formula  space group  method  result
K6NaCaSc(CN2)6  P2/m, no. 10  Boltzmann equation in the hybrid HSE06  coherence fraction κ_C/κ_L at room temperature (HSE06, BTE) 44.87 %; κ_L,max/κ_L,min at room temperature (HSE06, BTE) 1.57; HSE06 Boltzmann-transport lattice thermal conductivity κ_l along the poorest-conducting direction at room temperature 0.87 W/m·K; avg. phonon linewidth/frequency (300 K, BTE, HSE06) 6.20 %; average lattice thermal conductivity at room temperature (HSE06) 1.12 W/m·K
Lu2MoO6  C2/c, no. 15  Boltzmann equation in the hybrid HSE06  coherence fraction κ_C/κ_L at room temperature (HSE06, BTE) 24.00 %; κ_L,max/κ_L,min at room temperature (HSE06, BTE) 1.36; HSE06 Boltzmann-transport lattice thermal conductivity κ_l along the poorest-conducting direction at room temperature 2.04 W/m·K; mode-averaged phonon linewidth normalized by frequency at room temperature with the HSE06 hybrid functional 2.8 %; average lattice thermal conductivity at room temperature (HSE06) 2.33 W/m·K